Simulation summary

According to HSE06 hybrid DFT, monoclinic Ga3In2AlP6 [Cm, #8] (remark: doubtful: it includes the strain energy of another functional's geometry) has an energy of mixing from InGaP2 and AlGaP2 in the Cm structure of 1.967 meV/atom.